triclinic RbCdSbBr3Cl3 [P1] by HSE06 hybrid DFT (remark: doubtful: it includes the strain energy of another functional's geometry) → energy of mixing from RbCdSbCl6 and RbCdSbBr6 in the P312 structure 0.467 meV/atom